[RPBE at r2SCAN's lattice] α-quartz silicon(IV) oxide in P3221, fluorine-on-oxygen substitution complexed with the fluorine interstitial (F_{O}–F_{i}), charge 0, C1 symmetry, local vibrational mode: the highest of 2, mainly a stretch of Si-F, in a phonon gap (remark: its lab check passed, but had no case like this): harmonic vibrational frequency = 908 cm⁻¹
[rev-vdW-DF2] NH on the Al/Ni-terminated (110) surface of NiAl at an initial O coverage of 10.7 atoms nm⁻², 0.94 nm² cell (remark: this method missed its lab check on clean surfaces; the surface itself rearranges; the layer rearranges into a higher form than its reference, and a lower one may exist): formation energy referenced to gas-phase NH3 and H2 = -0.17 eV, ΔΔE_ads vs. clean surface (positive = weaker binding) = 0.15 eV
[r2SCAN meta-GGA] Σ53 (6-41)[11-2] symmetric tilt grain boundary in CsCl-type RuAl (remark: not checked against measurements): work of separation into two free surfaces = 3.58 J/m²
[DFT (PBEsol)] C solute at the Σ7(321)[-111] STGB of fcc Ir, one solute atom per 0.83 nm² (remark: the same calculation in r2SCAN missed its lab check): min E_seg vs. interstitial solute in bulk Ir (E_seg < 0: segregation favored) = -1.38 eV
[B2GP-PLYP-D3(BJ)//ωB97X-D3(BJ)] gaseous NClBr2, name: dibromochloroamine (remark: not checked against measurements): adiabatic ionization potential = 9.17 eV, vertical EA = 1.51 eV, electron affinity (adiabatic) = 2.47 eV, vertical electron detachment energy of the anion = 3.40 eV
[r2SCAN meta-GGA] H_i in amorphous InGaZnO4 generated with a cooling rate of 3 K/ps, charge -1, as a hydroxyl whose O is bonded to Ga at 1.93 Å, In at 2.25 Å, Zn at 2.27 Å, with the next O 1.67 Å from H (remark: a learned potential made the glass; this method's wavenumbers just missed their lab check): ω(O-H), harmonic stretch = 2719 cm⁻¹, O–H distance = 1.018 angstrom, Bader atomic charge of H = 0.62 e
[ωB97M-V//ωB97X-D3(BJ)] Mn–O bond in gas-phase MnO (remark: not checked against measurements): BDE(0 K) = 3.50 eV
[ωB97M-V//PBE0-D3(BJ)] gas-phase reaction SnCl3(OiPr) → SnCl3(OH) + propene (remark: not checked against measurements): ΔH‡_298K for a single step = 228.9 kJ/mol, Gibbs free energy of activation at 298 K and 1 bar (one step) = 225 kJ/mol, Gibbs free energy of activation at 500 K and 1 bar (one step) = 223 kJ/mol, Gibbs free energy of activation at 700 K and 1 bar (one step) = 221 kJ/mol